Simulation summary

At the HSE level, Sr₆Te₃S₂Se [C2, No. 5] shows a formation energy of -2.1 eV per atom.